{"formula": "ordered InTe₀.₅S₀.₅ (100) surface", "sg": "Pmn2₁, No. 31", "case": "4.2 Å thin film", "xc": "HSE06", "electron affinity [eV]": 4.1}
{"formula": "ordered Si₀.₁₂₅Ge₀.₈₇₅", "sg": "Amm2, No. 38", "case": "As_Ge (site 2 of 5), 1 out of 28", "xc": "PW91", "calculated gap between filled and empty levels [eV]": 0.000}
{"formula": "CuLiO", "sg": "C2/m, No. 12", "case": "neutral V_Cu (5-fold site), relative to the pure elements, supercell of 24 atoms", "xc": "SevenNet-l3i5 (machine-learned potential)", "formation energy [eV]": -0.1}
{"formula": "ordered HgS₀.₅Se₀.₅ (112̄0) surface", "sg": "P3m1, No. 156", "case": "6.4 Å thin film", "xc": "PBEsol", "surface energy [J/m2]": 0.2}
{"formula": "manganese disilicide (101) surface", "sg": "I4/mcm, No. 140", "case": "9.0 Å thin film", "xc": "PW91", "remark": "doubtful: it includes the strain energy of another functional's geometry", "surface energy [J/m2]": 1.6}
{"formula": "Al₆S₂SeTe₃", "case": "freestanding sheet", "xc": "WC", "remark": "doubtful", "electron affinity [eV]": 3.8}
{"formula": "Al4PSb3", "sg": "Amm2", "xc": "PET-OMAD-S (machine-learned potential)", "bulk modulus [GPa]": 57}
{"formula": "ordered Si₀.₅Ge₀.₅O₂", "sg": "I4₁md, No. 109", "xc": "PBE+D3", "remark": "doubtful: it includes the strain energy of another functional's geometry", "formation energy [eV/atom]": -2.1}